DFT results

Within r²SCAN, CrGeN2 in P63/mmc, No. 194 is found to have a softest optical mode frequency at q = 0 (negative if unstable) of -343.9 cm⁻¹.

Within HSE, CdHgZn2S4 in P-42m (+3.6% shear strain between [110] and [001]) (remark: without LO-TO splitting) is found to have a highest Γ-point phonon frequency of 305 cm⁻¹.